Compound, Space group, Case, Theory, Calculated minimum vertical band gap [eV]
SnSi7C8, P3m1, +3% uniaxial strain along [11-20], HSE06@PBE, 3.262